CuGa20O48Y11 (space group C2, monoclinic) by r2SCANh → calculated band gap 1.36 eV
TiCuGe (space group I4/mmm), (110) surface by r2SCAN → surface energy γ 1.59 J m-2
Be6Ni5 (space group Immm, orthorhombic) by r2SCAN → bulk modulus K 170 GPa
KNbO2 (space group Cm, monoclinic) by r2SCAN → density 5.17 g/cm^3, formation energy ΔE_cp relative to the most competing phases 130 meV/atom, atomisation energy per atom 5.46 eV per atom
Bi3O4(NO3)2 (space group P2), (001) surface by HSE06, as a correction to r2SCAN+rVV10 → ionization potential from the HSE06 hybrid functional 8.51 eV, depth of the HSE06 conduction band edge below the vacuum level at the most stable surface 7.05 eV
Cu3MnS4(211) slab (space group P-43m, cubic) by r2SCAN (remark: may be polar) → surface energy γ 0.52 J m-2
Al8As6S3 (space group Cmc21, orthorhombic), germanium incorporated on the arsenic sublattice by r2SCAN+rVV10, against HSE06's band edges → dopant acceptor ionization energy E_A − E_V 0.68 eV, depth of the deepest CTL from the closest band edge 0.68 eV
MgBe2N2 (space group P-3m1), (11-20) surface, atoms: as cut by band alignment in G0W0 (on r2SCAN's bands) → G0W0 ionization potential 6.61 eV, electron affinity χ at the G_0W_0 level 0.38 eV
TlLaTe2 (space group R-3m) by r2SCAN → net spin moment 0.00 μB per atom
Au3C4Ta8 (space group P-3m1, trigonal) by r2SCAN → formation energy from the elements -0.53 eV per atom
Ta4Rh3 (space group P6/mmm) by r2SCAN → net spin moment 0.00 μB per atom
B6Fe7Ni16 (space group F-43m, cubic) by r2SCAN → bulk modulus K 220 GPa